{"formula": "tetragonal Li2RbF3 (100) surface", "sg": "I4/mmm", "case": "9.6-Å-thick slab", "xc": "HISS", "VBM depth below vacuum [eV]": 9.15}
{"formula": "MgZn6Se7", "sg": "R3m", "case": "neutral Zn vacancy (site 3 of 6), 42-atom cell, from the pure elements", "xc": "r2SCAN+rVV10", "E_f [eV]": 3.87}